Calculated properties

Crystal  Symmetry  Case  Method  Remark  Result
NbIrSi  Pnma  r²SCAN geometry, b < a < c setting  r2SCAN + SOC + Boltzmann transport with a constant mean free path  the same calculation in r2SCAN missed its lab check  Hall carrier concentration n_H at 295 K (from the magnitude of the mean R_H) 1.53 ×10²² cm⁻³; μ_H/λ at 295 K (mean free path λ in nm) 0.799 cm2/V·s
SrCu2Sn2  C2/m  r2SCAN-relaxed structure, b < c < a  r2SCAN + Boltzmann transport with a constant mean free path  not checked against measurements  orbital MR (B ⊥ I, Bλ = 100 T nm, three-axis average) 1.2 %; orbital MR (B ⊥ I, Bλ = 1000 T nm, three-axis average) 35 %; orbital contribution to the longitudinal magnetoresistance at Bλ = 100 T nm, averaged over x, y and z 0.54 %; orbital contribution to the longitudinal magnetoresistance at Bλ = 1000 T nm, averaged over x, y and z 15 %
alpha-Ti  P63/mmc  N hopping between interstitial positions, path: the lowest for long-range travel  r2SCAN  -  diffusion barrier 2.49 eV
reaction MoF5(g) + 13/4 SiH3Cl(g) → MoSi2(s) + 5/4 SiF4(g) + 13/4 H2(g) + 13/4 HCl(g)  -  -  rev-vdW-DF2  this method missed its lab check, putting depositions too far uphill  electronic reaction energy ΔE_r -5.17 eV; Gibbs free energy of reaction at 200 °C and 1 bar partial pressure of each gas -6.72 eV; Gibbs free energy of reaction at 300 °C and 1 bar partial pressure of each gas -7.02 eV; Gibbs free energy of reaction at 400 °C and 1 bar partial pressure of each gas -7.32 eV
amorphous InGaZnO4 (a-InGaZnO4)  -  O atom (bonded to 2 In and 1 Zn at 1.90 to 2.19 Å), defect-free, melt-quenched sample 2  r2SCAN with semicore states  such values missed their lab check; a learned potential made the glass  ¹⁷O quadrupolar coupling constant C_Q 3.83 MHz
amorphous In-Ga-Zn oxide (In:Ga:Zn = 2:2:1)  -  O atom (neighbours Ga at 1.88 Å (which has 4 O), In at 2.09 Å (5 O), In at 2.18 Å (6 O)), defect-free, quenched sample 1  LAK ΔSCF on r2SCAN geometries  not checked against measurements; a learned potential made the glass  core-electron binding energy shift ΔCEBE of O 1s from the O mean in the defect-free film 0.22 eV
hydroxylated α-Al2O3(0001) (15.3 bridging OH/nm²)  -  Cl atom (no bond to the surface; accepting 3 H bonds from O) of reacted HCl (split into Cl (with no bond to the surface) and H (on O)), adsorption density 0.73 nm⁻²  r2SCAN+rVV10  other products may be lower  minimum H···A hydrogen-bond distance with this atom as acceptor A and O as donor 1.75 Å; height above the topmost non-hydrogen atom of the adsorbate-free surface 2.6 Å
beta-Si3N4  -  point defect Sb(N), N sublattice position coordinated by 3 Si atoms, mean separation 1.74 Å, total spin magnetization 0 μB (charge state 0), 1 μB (charge state -1)  HSE06  it has rearranged away from the named sites; one charge is never the lowest (negative U); such energies were too low in their lab check  Franck-Condon photoionization energy for electron release from charge -1 2.53 eV; vertical optical emission energy, defect to valence band, charge -1 before capture 3.23 eV
gas-phase reaction TaF4(OH) → TaF4 + OH  -  -  CCSD(T)//PBE0-D3(BJ)  not checked against measurements  BDE_298 488.2 kJ mol⁻¹
bare Cu(111) substrate  -  ordered monolayer of the thiol C6HF5S (R-SH → RS* + ½ H2, R = pentafluorophenyl), molecules packed at 3.04 per nm², 1 to a cell  rev-vdW-DF2  not checked against measurements  work function of the bare surface 5.05 eV
bond cleavage in TiI4* giving TiI3* + I* on Si-terminated C54-TiSi2(111) after preadsorption of 17.6 Ti atoms nm⁻²  -  A = 1.36 nm²  rev-vdW-DF2  this method missed its lab check on clean surfaces' barriers; the clean surface's value is doubtful  TS energy shift, covered minus clean surface, gas-referenced -4.81 eV
Sr2Cu2O5  Pbam  r2SCAN structure, axes c < a < b  LAK  it has a gap, or nearly one, in some functional, so may be no metal  ⟨v_F⟩ 2.37 ×10⁵ m/s
the reaction Mo(CH2CHCHCH2)* → Mo(CH2CHCCH2)* + H* on Mo(110)  -  -  harmonic transition-state theory on rev-vdW-DF2  this method missed its lab check on barriers  200 °C forward rate constant, log10(k/s⁻¹) 5.3; 300 °C forward rate constant, log10(k/s⁻¹) 6.8; 400 °C forward rate constant, log10(k/s⁻¹) 7.8
H-terminated Si(100)-(2×1) (one H per dimer atom)  -  ordered monolayer of the alkene C8H7F9 (Si-H* + R-CH=CH2 → Si-CH2CH2R*, R = 1H,1H,2H,2H-perfluorohexyl), molecules packed at 2.26 per nm², 2 to a cell  rev-vdW-DF2  not checked against measurements  reaction energy per molecule relative to the uncoated surface and gas-phase molecules (negative = favorable) -1.88 eV; area-normalised energy of reaction between the uncoated substrate and the vapour (negative when exothermic) -4.2 eV/nm²
c-In2O3  -  point defect La(i), lowest-energy state along the hop path  HSE06  not checked against measurements  V_rel (q = +3, E_F = VBM) 21.8 Å3; defect relaxation volume in charge state +3 at E_F = E_CBM 39.6 Å3
Σ3 (55-1)/(117)[1-10] asymmetric tilt grain boundary in rock-salt TiN  -  -  r2SCAN + Landauer transport  this method missed its lab check on pure metals' clean boundaries; a lower structure may exist; may not be converged  specific resistance (resistance × area) 1.61 fΩ m²; mean electron reflectance with the (55-1) grain as the incident side 67.7 %; mean electron reflectance with the (117) grain as the incident side 64.6 %; Landauer–Büttiker conductance per unit area 0.4101 ×10¹⁵ S/m²